With harmonic transition-state theory on optB88-vdW//rev-vdW-DF2, we obtain for SiI2(ads) → SiI(ads) + I(ads) on CoSi(100) with mixed Co/Si termination (remark: the same calculation in rev-vdW-DF2 missed its lab check on barriers) a log10 of the forward rate constant in s⁻¹ (200 °C) of 11.0, a log10 of the forward rate constant in s⁻¹ (300 °C) of 11.3, a log10 of the forward rate constant in s⁻¹ (400 °C) of 11.5, a log10 of the backward rate constant in s⁻¹ (300 °C, per site at unit coverages) of 11.3 and a log10 of the reaction probability per collision from the gas (300 °C) of 0.0.
Calculations on an O vacancy near the interface of monoclinic HfO2(001) on amorphous SiO2 (0.2 Å into the monoclinic HfO2 from interface 1, at a site bonded to 2 Hf + 1 Si) with DFT-HSE06 (remark: one site in one model; this method missed its lab check) yield an isotropic Hf-177 hyperfine coupling of the atom with the most spin (charge state -1) of 257.1 MHz.
Calculations on the 28 In atoms in amorphous In-Ga-Zn-O (In:Ga:Zn = 2:2:1) (defect-free, melt-quenched sample 3) with DFT-r2SCAN (remark: not checked against measurements; a learned potential made the glass) yield a mean initial-state In 1s binding-energy shift (of the 6 bonded to 5 O, relative to the mean of all) of 0.18 eV and a mean initial-state In 1s binding-energy shift (of the 21 bonded to 6 O, relative to the mean of all) of -0.05 eV.
Calculations on the reaction Al(NMe2)2* + F* → Al vacancy + AlF(NMe2)2(g) at a top Al atom (originally bonded to 3 O and 3 F) on F-terminated α-Al2O3(0001) (15.3 F/nm²) (1.37 nm² surface cell) with ωB97M-V//r²SCAN+rVV10 (remark: not checked against measurements; a state may be metastable) yield a desorption energy of the etch product of 2.20 eV.
With ωB97M-V/SMD//B3LYP-D4 with 12 explicit outer waters, we obtain for the dication [Fe(C2H8N2)(H2O)4]²⁺ in water (octahedral, quintet, ligand bound by 2 amine N; ligand, in any protonation state: ethylenediamine) a total intrinsic atomic orbital charge on the outer waters of 0.36 e.
Calculations on interstitial H near the interface of Al2O3 on GaN(0001) (2.0 Å into the amorphous Al2O3 from interface 2, the N face, (000-1), of GaN against Al2O3, bonded to 1 O at charge +1, bonded to 2 Al at charge -1) with TASK (remark: one site in one model; its depth differs with its charge; the same calculation in HSE06 missed its lab check) yield an effective correlation energy U (charge 0) of -3.40 eV.
With r²SCAN+rVV10, we obtain for AsH3 adsorbed on bare Ir(111) (coverage 0.98 per nm², intact) (remark: at best metastable, as a reacted form is lower in r2SCAN+rVV10) a deformation energy of the surface of 0.10 eV, a deformation energy of the adsorbate of 0.13 eV, an interaction energy of the deformed adsorbate and surface of -1.83 eV, a nonlocal dispersion term of the adsorption energy of -0.29 eV, a zero-point energy change on adsorption of 0.08 eV and a highest harmonic wavenumber of the adsorbate of 2235 cm-1.
Calculations on chlorine substituting for oxygen in amorphous Ga2O3 (at an O site with original Ga–O bond lengths of 1.86, 1.94, 2.05 and 2.08 Å) with DD-PBE0 (remark: a learned potential made the glass; not checked against measurements; one site in one model; includes a lasting rearrangement of the glass; a lower form of another sort isn't counted) yield a reaction energy of filling the O vacancy (negative if favourable) (from ½Cl2, charge 0 when empty and +1 when filled, Fermi level at the conduction band minimum) of -0.05 eV and a reaction energy of filling the O vacancy (negative if favourable) (from ½Cl2, charge +2 when empty and +1 when filled, Fermi level at the conduction band minimum) of -2.19 eV.
With RPBE ΔSCF on r²SCAN+rVV10 geometries, we obtain for a C atom (bonded to 3 H and C; C-C 1.52 Å; one of 8 alike) of gaseous bis(N,N'-diisopropylacetamidinato)magnesium (Mg(iPr-amd)2) (isolated-molecule calculation) (remark: its lab check passed, but lacked some of these elements) a core-level C 1s binding energy (from the vacuum level, calibrated to one measured line) of 289.93 eV and a core-level C 1s binding-energy shift (relative to C bonded to 4 H in gaseous CH4) of -0.91 eV.
Calculations on the recoil ejection of H from the surface of α-cristobalite SiO2(101) with 4.9 Si-CH3 per nm² (one trajectory with 5.198 eV imparted along the outward normal to the topmost atom, H, held to the surface by 1 H-C bond, 1.63 nm² surface cell at 0 K) with r²SCAN molecular dynamics yield a rise of the H (at 1.79 fs) of 0.53 Å, a rise of the H (at 4.1 fs) of 1.04 Å, a rise of the H (at 7.65 fs) of 1.50 Å, a rise of the H (at 16.76 fs) of 2.01 Å and a rise of the H (at 32.46 fs) of 2.53 Å.
Calculations on an unsupported (111) thin film of fluorite-structured CeO2 (Fm-3m) with 5 cation layers (after adsorption of 1 H2O per 51 Å² on each of the two surfaces) with one-shot HSE06 on r²SCAN+rVV10 orbitals and geometries (remark: this method missed its lab check; sensitive to the arrangement of H; the k-mesh can miss a band edge) yield an ionisation energy (from the bulk band edge, mean of both faces) of 7.28 eV.
Calculations on the reaction Si-H* + SiHCl3 → Si-Cl* + SiH2Cl2 on Si0.5Ge0.5(100)-(2×1) with the dangling bond of each dimer atom saturated by one H (1.22 nm² supercell) with ωB97M-V//r²SCAN+rVV10 with a CCSD(T) cluster correction (remark: r2SCAN+rVV10 missed its lab check on barriers; one random arrangement of the alloy) yield a transition-state energy (relative to the separated reactants) of 1.36 eV.
Calculations on a lone Cu adatom at a step of Ta(110) whose edge runs along a close-packed row with transition-state theory on RPBE with PBEsol's prefactor (remark: the same calculation in r2SCAN+rVV10 missed its lab check on barriers) yield a rate per path of descending the step by a hop (25 °C) of 7500 s⁻¹, a rate per path of descending the step by a hop (100 °C) of 360000 s⁻¹, a rate per path of descending the step by a hop (250 °C) of 2.9e+07 s⁻¹ and a rate per path of descending the step by a hop (400 °C) of 3.3e+08 s⁻¹.
Calculations on the reaction Ru(Cp)* + O* → Ru(cyclo[CCHCHCHCH])* + OH* on Ru(10-11) with RPBE//rev-vdW-DF2 (remark: this method puts whole depositions too far uphill) yield a reaction energy (each species adsorbed separately) of 1.13 eV.
Calculations on AgAlLi2 (space group F-43m) with PBEsol + Boltzmann transport (remark: the same calculation in r2SCAN missed its lab check) yield an electron mean free path at 295 K, as ρλ over the phonon-limited resistivity of 13.8 nm and a current-weighted electron mean free path at 295 K of 14.3 nm.
Calculations on Ta on Hf's site in HfO2 (space group Pca21) (net spin 1 μB at charge 0 and 2 μB at charge -1) with HISS (remark: this method missed its lab check) yield a transition level above valence band (0/-1) of 5.82 eV and a transition level below conduction band (0/-1) of 1.15 eV.